Computed values

rhombohedral NbS2H [R3m, No. 160], nanosheet, number of layers: 4; r2SCAN (remark: doubtful); electron affinity 4.3 eV
tetragonal RuIr8 intermetallic [I4/mmm, No. 139], (110) surface, 5.7 Å thick; PBEsol; work function 5.4 eV
CaLaInSn [F-43m], neutral Ca-on-Sn antisite, 32-atom cell, from the pure elements; r2SCAN (remark: doubtful); formation energy 0.7 eV
Nb5Si3 [I4/mcm], Au substituting for Nb (11-fold site), 10% Au; r2SCAN; density of states within about 0.4 eV of the Fermi level 0.419 states/eV per atom
rhombohedral Ga5N2PAs2 [R3m, No. 160], As-site Si (Si_As) (site 2 of 2), sublattice concentration 1/8; mBEEF (remark: doubtful: it includes the strain energy of another functional's geometry); substitution energy 1.2 eV
tetragonal BaY4In5 intermetallic [P4/mmm, No. 123], (110) surface, 8.0 Å thick; r²SCAN+SOC; work function 3.5 eV
Ba2AuCu intermetallic, thin film exposing the (11-20) face, ca. 9 Å thick, outermost gold exchanged for lithium; PBEsol; mean distance to the nearest neighbour 2.877 Å; height between the outermost atoms 7.681 Å; distance from a replaced site to the nearest atom of the rest of the film 2.542 Å
tetragonal Ti2In5 intermetallic [P4/mbm, No. 127], Ti-site Nb (Nb_Ti), sublattice concentration 1/8; r2SCAN; density of states within about 0.4 eV of the Fermi level 0.579 states/eV per atom